DFT results

hydrogenated amorphous silicon carbon nitride (SiCN:H) with 39 at.% H (model composition Si36N22C28H54), reaction Si-H + H2S → Si-SH + H2 of one molecule with one Si-H bond, at a representative 1.5 Å Si–H bond, with the attacked Si coordinated by 1 H, 1 N and 2 C, and the leaving H by 1 Si / r2SCAN+rVV10 (remark: the glass is a bond-switching model) / zero-point vibrational energy correction for the pre-reactive complex with respect to the separated molecule and glass: 0.05 eV / zero-point energy (ZPE) contribution to the transition state energy, referenced to the isolated molecule and the empty glass: -0.02 eV / ZPE correction to the reaction energy (relative to the free gas and the empty glass, by-product removed to the gas phase): -0.10 eV
unimolecular decomposition Co(O)H⁻ → O⁻ + CoH in vacuum / ωB97M-V//ωB97X-D3(BJ) (remark: not checked against measurements; unsure, as CCSD(T) disagrees) / reaction energy for dissociation at 0 K: 4.59 eV
amorphous In-Ga-Zn oxide (In:Ga:Zn = 1:1:2), Ga atom (bonded to 4 O at 1.81 to 1.89 Å), defect-free, quenched sample 4 / LAK on r2SCAN geometries (remark: such values missed their lab check; a learned potential made the glass) / C_Q(⁷¹Ga): 20.4 MHz
quartz (silica) (P3221), H-Al pair (H_i–Al_Si), spin-1/2 center with charge -1 and roughly C1 symmetry / DD-PBE0 on HSE06 geometries (remark: this charge is never the stable one) / net unpaired spin on all aluminum atoms combined: 0.00 electrons / net unpaired spin on all hydrogen atoms combined: 0.84 electrons / net unpaired spin on all oxygen atoms combined: 0.16 electrons / net unpaired spin on all silicon atoms combined: 0.00 electrons
amorphous HfO2 with 6.7 OH per 100 Å² of surface, reaction O-H* + Ru(tmm)(CO)3 → O-Ru(CO)3(tmm·H)* (Ru(tmm)(CO)3 = tricarbonyl(trimethylenemethane)ruthenium) at a full inhibitor layer of acetic acid (bound by AcOH + OH* → C2H3O2* + H2O; 6.7 per nm²), less one molecule per cell,, lateral cell area: 1.19 nm² / optB88-vdW//r2SCAN+rVV10 (remark: not checked against measurements; a surface atom is drawn up, over an unknown barrier; one patch of a glass that a learned potential made) / reaction energy with the products still adsorbed, referenced to the separated reactants: 0.26 eV
gas-phase dissociative electron attachment e⁻ + SnMe2(CF3) → SnMe(CF3)⁻ + CH3 / PBE0-D3(BJ)//ωB97X-D3(BJ) (remark: not checked against measurements) / 0 K thermochemical threshold energy: 0.15 eV
reactant complex of the gas-phase reaction MoO2Br2 + cyclo[NHSiH2NHSiH2] → MoO(cyclo[NSiH2NHSiH2])(OH)Br2, singlet; second reactant: a molecular model of a silazane ring of two Si; surface modeled: silicon nitride / ωB97X-D3(BJ) (remark: a structure keeps a stray imaginary mode) / ΔS with respect to the free reactants at 298 K and 1 bar: -176.0 J/(mol K)
bare Ru(0001), (1,3-cyclohexadiene)(p-cymene)ruthenium adsorbed on a full inhibitor layer of aniline (bound by aniline → C6H6N* + ½ H2; 1.9 per nm²), 1.57 nm² cell, gas at 10 Pa / transition-state theory on rev-vdW-DF2//r2SCAN+rVV10 (remark: not checked against measurements; with estimated vibrations) / base-10 logarithm of the equilibrium fractional coverage of the intact adsorbate at 250 °C, without reactions: -6.3
Rh(acac)2* + H* → Rh(acac)* + Hacac* on Rh(111), Hacac: acetylacetone (enol), acac: acetylacetonate / optB88-vdW//rev-vdW-DF2 (remark: this method puts whole depositions too far uphill) / reaction energy at infinite separation of the adsorbed species: 0.89 eV
gas-phase electron-impact dissociative ionization SiH(SH) + e⁻ → SH⁺ + SiH + 2e⁻ / r2SCAN-D4//ωB97X-D3(BJ) (remark: not checked against measurements) / 0 K thermochemical threshold energy: 14.17 eV
H_i close to the Si(111)–SiO2 boundary, depth of 5.3 Å in amorphous SiO2 from interface 2, 1 O neighbor(s) in charge state +1, 1 Si neighbor(s) in charge state -1 / HSE06 (remark: one site in one model) / net spin moment of the cell at charge -1: 0.00 Bohr magnetons / nearest-neighbour distance of the H atom (H–Si), q = -1: 1.501 angstrom / IAO charge of the H atom, charge state -1: -0.24 e
bare (110) face of RuAl, C atom (in C2H5; bonded to 3 H and C, and to Ru of the surface; one of 2 alike) of reacted GaEt3 (split into C2H5Ga (on Al and Ru) and 2 × C2H5 (on Ru)), adsorption density 1.00 nm⁻² / r2SCAN ΔSCF on r2SCAN+rVV10 geometries (remark: its lab check passed, but had no case like this; other products may be lower) / C 1s BE (vs. EF, one-point calibration to experiment): 285.27 eV
Mo(110) with an adatom, reaction Mo* + CO(g) → Mo(CO)* at the added Mo atom (originally bonded to 4 Mo), lateral cell area of 1.75 nm² / r2SCAN+rVV10 (remark: not checked against measurements) / reaction energy of the ligand uptake step: -2.42 eV
otherwise hydrogen-terminated Si(111) surface, reaction I* + H* → HI(g) (recombinative desorption) at two neighbouring top atoms (Si-I and Si-H), 1.15 nm² slab cell / rev-vdW-DF2//r2SCAN+rVV10 (remark: not checked against measurements) / reaction energy including product desorption: 3.29 eV
NH2/NH-terminated amorphous Si3N4 (4.3 NH2/nm², 4.3 NH/nm²), reaction N-H* + Hf(NMe2)4 → N-Hf(NMe2)3* + HNMe2 (Hf(NMe2)4 = tetrakis(dimethylamido)hafnium) at a full inhibitor layer of benzotriazole (bound by benzotriazole + NH2* → C6H4N3* + NH3; 3.4 per nm²), less one molecule per cell,, lateral cell area: 1.16 nm² / rev-vdW-DF2//r2SCAN+rVV10 (remark: not checked against measurements; its edge-sharing tetrahedra may be unusually reactive; one patch of a glass that a learned potential made; the slab has a lower form) / transition-state level, with the zero of energy at the separated reactants: 0.86 eV / activation barrier from the adsorbed state: 1.74 eV / shift of the transition-state energy by the inhibitor, inhibited less uninhibited surface, each at its best site: 1.49 eV / reaction energy with the products still adsorbed, referenced to the separated reactants: 0.70 eV / reaction energy including product desorption, relative to the separated reactants: 0.21 eV
4H-silicon carbide, O-O pair (O_i–O_C), 4H polytype, charge +1, spin 1/2, on the hexagonal site of C, about Cs symmetry, nucleus: Si with 4 C at 1.86 to 1.89 Å, 2.97 Å from the atom with the most spin, mean of 2 alike / DD-PBE0 on HSE06 geometries (remark: this charge is never the stable one) / net unpaired spin inside the atomic Voronoi polyhedron: 0.017 electrons
amorphous phase of InGaZnO4 (3 K/ps quench), O vacancy (charge +1; the missing O was bonded to 1 Ga and 2 Zn; nearest metals Ga at 1.5 Å, Zn at 2.0 Å, Zn at 2.0 Å, Ga at 2.9 Å and Ga at 3.0 Å) / HSE06 on r2SCAN geometries (remark: not checked against measurements; a learned potential made the glass; this form is never the stable one in HSE06) / square root of the second central moment of the full EPR spectrum due to In, Ga and H hyperfine interactions: 83.2 mT / rms EPR linewidth ΔB_rms (whole pattern, In, Ga and H hyperfine structure, top-contributing nucleus left out): 18.8 mT / participation ratio P of the spin distribution (~170-atom cell, whole cell = 1): 0.040
bcc Mo(211) capped with a thin melt-quenched Si3N4 layer, layer coverage 48 nm⁻², mean over 2 configurations, surface supercell area 146 Å² / r2SCAN (remark: a learned potential made the layer) / mean Mo-N nearest-neighbour distance for bonds between added atoms and the substrate: 2.15 angstrom / mean Mo-Si nearest-neighbour distance for bonds between added atoms and the substrate: 2.77 angstrom
gas-phase reaction Sn(OtBu)2 → Sn(OtBu) + OtBu / a collision-limit estimate on CCSD(T)//PBE0-D3(BJ) (remark: not checked against measurements) / log10 of the upper limit to the high-pressure-limit rate constant (s⁻¹) at 200 °C: -19.3 / log10 of the upper limit to the high-pressure-limit rate constant (s⁻¹) at 300 °C: -12.4 / log10 of the upper limit to the high-pressure-limit rate constant (s⁻¹) at 400 °C: -7.6
an O vacancy near the interface of Hf0.5Zr0.5O2/SiO2 on Si(001), 0.1 Å into the amorphous SiO2 from interface 2, the first interface of SiO2 with Hf0.5Zr0.5O2, total charge +2, reaction: H in the O vacancy + H on a nearby anion → the vacancy + H2 / HISS + transition-state theory with a kT/h prefactor (remark: one path at one site in one model; more than one step, with one saddle converged; not checked against measurements) / log10(kf/s⁻¹) with zero-point energy correction at 125 °C: 8.5 / log10(kf/s⁻¹) with zero-point energy correction at 400 °C: 10.5 / log10 k_−1 (k_−1 in s⁻¹, reverse step, ZPE-corrected) at 125 °C: -4.0 / log10 k_−1 (k_−1 in s⁻¹, reverse step, ZPE-corrected) at 400 °C: 3.1
wurtzite AlN with 12.5% Sr and 12.5% Sn on the cation sublattice, zero stress, one Al36Sr6Sn6N48 special quasirandom structure (SQS) / HSE06 / longitudinal acoustic velocity along c (open circuit): 8.52 km/s
Pca2₁ Hf0.5Zr0.5O2 with 6.25% Gd on cation sites, compensated by vacancies on 1.56% of O sites, -2% biaxial strain relative to the polar phase's (111) plane, lowest-energy orientation for this phase, one Hf15Zr15Gd2O63 SQS cell / PBEsol (remark: not checked against measurements) / pseudocubic lattice parameter, shortest axis: 5.031 angstrom / intermediate pseudocubic lattice parameter: 5.060 angstrom / pseudocubic long-axis length: 5.209 angstrom
TaC (Fm-3m), Zn migration by the vacancy mechanism, on C's site, paired with a vacancy of C / r2SCAN / QB(Zn, TS) from Bader charge analysis: -0.32 e / Zn magnetic moment at the saddle point: 0.0 Bohr magnetons / relaxation volume at the saddle point: 13.9 Å³ / shortest Zn–C separation in the transition-state geometry: 2.11 angstrom / shortest Zn–Ta separation in the transition-state geometry: 2.24 angstrom
amorphous HfAl2O5, reaction Al-O + H2O → Al-OH + H-O of one molecule with one Al-O bond, at one 1.77 Å bond picked as typical, with the attacked Al bonded to 4 O, and the leaving O to 2 Al and 1 Hf at angles of 113° and 142° to the bond / r2SCAN+rVV10 (remark: a learned potential made the glass; other bonds change too) / zero-point vibrational energy correction for the pre-reactive complex with respect to the separated molecule and glass: 0.13 eV
tetragonal (P42/nmc) ZrO2 with Gd on 12.5% of the cation sites and compensating vacancies on 3.12% of the O sites, stress-free, one quasi-random Zr28Gd4O62 cell / HSE06 (remark: not checked against measurements; the tetragonal cell is distorted, and is tetragonal only on average; the cell is held, and may deform if free) / mean electronic dielectric constant: 4.61
(111) ISF in zb-In0.5Al0.5P (random alloy), local composition same as the bulk alloy (unsegregated) / r2SCAN (remark: this method missed its lab check) / stacking-fault energy γSF: 18.2 mJ/m²
sublimation of 1/4 Ir4F20(s) to IrF5(g), molecular solid, P21/c, 2 f.u. per primitive cell, assumed isostructural with the rhodium analogue / rev-vdW-DF2 (remark: this method missed its lab check on differences between like compounds) / ZPE(gas) − ZPE(crystal): -5.0 kJ mol⁻¹
gas-phase dissociative ionization e⁻ + Si(NEtMe)(OMe)3 → Si(NEtMe)(OMe)2⁺ + OCH3 + 2 e⁻ / r2SCAN-D4//ωB97X-D3(BJ) (remark: not checked against measurements) / 0 K thermochemical threshold energy: 10.58 eV
gaseous Zr(OtBu)2, name: bis(tert-butoxo)zirconium / B2GP-PLYP-D3(BJ)//ωB97X-D3(BJ) (remark: not checked against measurements) / vertical IP: 5.59 eV / adiabatic ionization energy: 5.37 eV / AEA: 0.67 eV / E(neutral) − E(anion) at the anion's equilibrium geometry: 0.75 eV
Cl atom loss from gaseous CuCl2 to form CuCl / r2SCAN-D4//ωB97X-D3(BJ) (remark: not checked against measurements; the double hybrid and the other functionals disagree) / bond strength (BDE, 0 K): 3.20 eV
orthorhombic (Pca2_1) Hf0.5Zr0.5O2(001) ferroelectric capacitor with Cu(111) electrodes at zero bias, ordered alloy, 8 cation layers thick, Cu (fcc) strained to the film's in-plane lattice, single-domain state, abrupt interfaces, polarization zero at cubic fluorite, layer 1 on the negative bound-charge side / r2SCAN+rVV10 (remark: not checked against measurements) / LDOS at EF (cation plane 1): 0.040 per eV per cation / LDOS at EF (cation plane 2): 0.0019 per eV per cation / LDOS at EF (cation plane 3): 0.00012 per eV per cation / LDOS at EF (cation plane 4): 1.3e-05 per eV per cation / LDOS at EF (cation plane 5): 4.2e-05 per eV per cation / LDOS at EF (cation plane 6): 0.00051 per eV per cation
the gas-phase dissociative ionization e⁻ + Ga(O)Me → GaO + CH3⁺ + 2 e⁻ / ωB97M-V//ωB97X-D3(BJ) (remark: not checked against measurements) / 0 K thermochemical threshold energy: 12.61 eV